{"formula": "MoMnIr6", "sg": "P4/mmm", "xc": "r2SCAN", "saturation magnetic polarisation Js [T]": 0.37, "spin polarization ratio at the Fermi level [%]": 33}
{"formula": "FeNiGa2", "sg": "P4/mmm", "xc": "r2SCAN", "saturation magnetic polarisation Js [T]": 0.54, "spin polarization ratio at the Fermi level [%]": 18}
{"formula": "TiCo3", "sg": "R-3m", "xc": "r2SCAN", "saturation magnetic polarisation Js [T]": 0.75, "spin polarization ratio at the Fermi level [%]": -67}
{"formula": "KNaWF6", "sg": "P-31c", "xc": "r2SCAN+U", "saturation magnetic polarisation Js [T]": 0.15}
{"formula": "GdTa4O12", "sg": "Pm", "xc": "r2SCAN", "saturation magnetic polarisation Js [T]": 0.40}
{"formula": "NaAg2F4", "sg": "I4_1/amd", "xc": "r2SCAN", "saturation magnetic polarisation Js [T]": 0.11, "spin polarization ratio at the Fermi level [%]": -100}
{"formula": "Rb2CuCr4O14·2H2O", "sg": "P-1", "xc": "r2SCAN", "saturation magnetic polarisation Js [T]": 0.031}
{"formula": "UFeAl", "sg": "Amm2", "xc": "r2SCAN", "saturation magnetic polarisation Js [T]": 0.22, "spin polarization ratio at the Fermi level [%]": 43}